Calculated properties

Task: estimate the HSE12s result for InMg₂Rh₃ [Cmmm] (uniaxial strain ε = -2.25% along [100]).
Answer: DOS near EF (about ±0.2 eV) 0.315 states/eV per atom, strain energy Es 4.662 meV/atom and uniaxial stress σ (positive in tension) -4.514 GPa

Q: What does revTPSS give for C₂CaNi₂Sr [Fmmm] (remark: doubtful: it includes the strain energy of another functional's geometry)?
A: The enthalpy of formation is 0.12 eV/atom.

Task: estimate the hybrid DFT (HSE06) result for MgLaNi2As2 [P-3m1].
Answer: bulk modulus B0 110 GPa

Task: estimate the WC result for GeMgTe₂ [R-3m].
Answer: enthalpy of formation -0.44 eV/atom

Q: What does DFT (PBEsol) give for FeIn3 [P42/mnm]?
A: The Voigt–Reuss–Hill shear modulus is 50.54 GPa, the polycrystalline Young's modulus (Hill) is 127.3 GPa, the elastic stiffness constant C11 is 151.7 GPa, the elastic stiffness constant C12 is 59.16 GPa and the elastic stiffness constant C13 is 64.90 GPa.

Task: estimate the r2SCAN+D3(BJ)-ATM result for AlI₄Li [I-4] (remark: doubtful: it relaxed to a cell whose proportions differ from the given one's by over 8%).
Answer: volume per atom 39.1 Å^3/atom

Q: What does PET-OMAD-S+D3(BJ) (machine-learned potential) give for LiYSSe [R3m]?
A: The Voigt–Reuss–Hill shear modulus is 34.25 GPa, the polycrystalline Young's modulus (Hill) is 84.61 GPa, the elastic stiffness constant C11 is 113.4 GPa, the elastic stiffness constant C12 is 29.68 GPa, the elastic stiffness constant C13 is 29.38 GPa and the elastic stiffness constant C33 is 81.28 GPa.

Q: What does r2SCAN+SOC give for AsCaGeRu₂ [I4mm]?
A: The enthalpy of formation is -0.67 eV/atom.

Q: What does DFT (r2SCAN) give for Ca2Y2AgAuTe6 [Amm2]?
A: The volume per atom is 29.7 Å^3/atom.

Q: What does r2SCAN+D3(BJ) give for BaCu₂O₄ [I4₁/a] (remark: doubtful)?
A: The electron effective mass m* is 8.12 m₀.

Task: estimate the HISS result for Nb₂W₃Zr [P4/mmm].
Answer: DOS near EF (about ±0.2 eV) 0.807 states/eV per atom, Voigt–Reuss–Hill shear modulus 44.41 GPa, polycrystalline Young's modulus (Hill) 124.9 GPa, elastic stiffness constant C11 316.6 GPa, elastic stiffness constant C12 174.9 GPa and elastic stiffness constant C13 169.6 GPa

Q: What does SevenNet-l3i5 (machine-learned potential) give for W3Ge2Si4 [C222]?
A: The enthalpy of formation is -0.16 eV/atom.